First-principles data

| compound | space group | method | Poisson's ratio from the Hill-averaged bulk and shear moduli | longitudinal sound velocity vl (polycrystalline) [km s⁻¹] | shear sound speed (polycrystalline) [km s⁻¹] | elastic-constant Debye temperature TD [K] |
|---|---|---|---|---|---|---|
| LiZnN | F-43m | LDA | 0.208 | 7.292 | 4.426 | 695.3 |